omega-phase Nb, +3% [1-100] uniaxial strain, lateral dimensions fixed | PBEsol | N(E) within ~0.2 eV of EF: 0.980 states/eV per atom | mean carrier speed at the Fermi energy: 4.468 10⁵ m/s | E(ε) − E(0): 12.38 meV per atom | applied uniaxial stress (σ > 0 for tension): 7.248 GPa